{"formula": "W", "sg": "Pm3̄n", "case": "vacancy-trapped bromine, most stable of the nonequivalent W vacancy sites, Br neighboring 10 W", "xc": "r2SCAN+rVV10 on rescaled r2SCAN geometries", "remark": "not checked against measurements", "vacancy trapping energy of interstitial bromine neglecting zero-point energy (positive when trapping is favorable) [eV]": 8.05, "trapping energy of interstitial bromine at the vacancy (positive if trapping is favourable, including r2SCAN zero-point energy) [eV]": 8.07}